Simulation summary

Zr5FeSb3 (P63/mcm) was studied in r2SCAN, where its Zr 4d PDOS per atom integrated over occupied states equals 3.3, its band center ε_4d − EF of occupied Zr states equals -1.99 eV, its Fe 3d PDOS per atom integrated over occupied states equals 6.7, its band center ε_3d − EF of occupied Fe states equals -2.23 eV, its Sb 5s PDOS per atom integrated over occupied states equals 1.5 and its band center ε_5s − EF of occupied Sb states equals -10.30 eV.
Within r2SCAN, CeCr2IO8 (Cmmm) is found to have a density of states at the Fermi level with spin-orbit coupling of 0.16 per eV per atom.
Ag4Br5Cl2 (P-1) was studied in r2SCAN+rVV10, where its product of resistivity and electron mean free path along the least favourable axis equals 211 ×10⁻¹⁶ Ω m².
Within r2SCAN+U, Ba4FeRh2O9 (P321) is found to have a spontaneous magnetization of 0.096 T.
Y3AuAl3Ge2 (P-62m) was studied in r2SCAN, where its unscreened free-carrier plasma energy ħω_p equals 3.28 eV, its minimum unscreened ħω_p over polarizations equals 2.43 eV, its lowest plasmon energy ħω_pl equals 14.96 eV, its solar energy absorption of an opaque layer equals 45 %, its T_vis of a 10 nm film equals 21 % and its width of the hyperbolic region equals 0.00 eV.
O5 V1 Y2 (C2/c) was studied in r2SCAN+U, where its stiffness matrix element C11 equals 194 GPa, its stiffness matrix element C12 equals 73.7 GPa, its stiffness matrix element C13 equals 77.6 GPa, its stiffness matrix element C22 equals 162 GPa, its stiffness matrix element C23 equals 21.5 GPa and its stiffness matrix element C33 equals 186 GPa.
Mo1 V1 W6 (Cmmm) was studied in r2SCAN, where its volume-normalised absorption cross-section of a small spherical particle in water over 400–700 nm equals 11 μm²/μm³ and its volume-normalised absorption cross-section of a small spherical particle in water over 700–1350 nm equals 4.2 μm²/μm³.
Within r2SCAN, Al2 La1 Mg9 (I41/amd) is found to have a distance between the nearest magnesium and aluminum atoms of 2.90 Å and a distance between the nearest lanthanum and magnesium atoms of 3.67 Å.
Ca1 F6 Hg1 Rb2 (Fm-3m) was studied in r2SCAN, where its distance between the nearest calcium and fluorine atoms equals 2.21 Å, its distance between the nearest mercury and fluorine atoms equals 2.28 Å and its distance between the nearest rubidium and fluorine atoms equals 3.18 Å.
D019 WIr3 (P63/mmc) was studied in r2SCAN, where its 5d-projected local density of states at the Fermi level per eV per tungsten atom equals 0.50 and its 5d-projected local density of states at the Fermi level per eV per iridium atom equals 0.45.
Within r2SCAN, Pd1 Ti1 Zr1 (Amm2) is found to have a shortest Ti–Ti bond length of 2.55 Å, a distance between the nearest titanium and palladium atoms of 2.56 Å, a shortest Pd–Pd bond length of 2.66 Å and a distance between the nearest zirconium and palladium atoms of 2.96 Å.
Within r2SCAN, Mn2 N1 Ni1 Zn1 (P4/mmm) is found to have a computed band gap of 0.00 eV.
Within r2SCAN, Ge1 Sc6 Se5 (C2/m) is found to have a volume-normalised absorption cross-section of a small spherical particle in water over 400–700 nm of 16 μm²/μm³ and a volume-normalised absorption cross-section of a small spherical particle in water over 700–1350 nm of 21 μm²/μm³.
Within HSE06, NdHO (P4/nmm) (remark: 4f levels left out) is found to have a computed band gap of 3.00 eV.
Within r2SCAN + SOC, C30H28N6NiO4S2 (P-1) is found to have a band gap Eg including spin-orbit coupling (r2SCAN) of 1.62 eV.
ScAuZn (P-6m2) was studied in r2SCAN, where its volume-normalised absorption cross-section of a small spherical particle in water over 400–700 nm equals 23 μm²/μm³ and its volume-normalised absorption cross-section of a small spherical particle in water over 700–1350 nm equals 6.4 μm²/μm³.
Within r2SCAN, Au4 Ge3 Sr1 (P4/mmm) is found to have a ρ_calc of 10.9 g/cm3.
Mn6 Pr1 Sn6 (Immm) was studied in r2SCAN, where its net non-4f spin moment including spin–orbit interaction equals 2.28 μB per formula unit.
Within HSE06, Au1 Cd2 Ga1 Te4 (I-42m) is found to have a computed band gap of 0.88 eV.
Sb3 Ti5 (Pnma) was studied in r2SCAN, where its relative change in magnetic moment per unit volumetric strain, (dM/M)/(dV/V) equals 13.3 and its bulk modulus −V(∂P/∂V) equals 92.6 GPa.
Ag1 F6 Rb1 Rh1 (P312) was studied in r2SCAN, where its mean atoms-in-molecules (AIM) basin volume for Rb equals 27.6 Å3, its mean atoms-in-molecules (AIM) basin volume for Ag equals 20.7 Å3, its mean atoms-in-molecules (AIM) basin volume for Rh equals 10.7 Å3 and its mean atoms-in-molecules (AIM) basin volume for F equals 16.2 Å3.
Bi2RhS4Cl (C2/m) was studied in r2SCAN+rVV10, where its hole effective mass at 11° from the c axis equals 2.0 m0 and its hole effective mass perpendicular to that direction equals 0.65 m0.
Within r2SCAN, Au1 Hf2 In1 (P4/mmm) is found to have a reflectivity (450 nm) of 44 %, a reflectivity (550 nm) of 44 %, a reflectivity (633 nm) of 54 % and a reflectivity (650 nm) of 56 %.
Al2 Mg1 Pd2 Zr1 (P-3m1) was studied in r2SCAN, where its N(EF) equals 0.55 per eV per atom.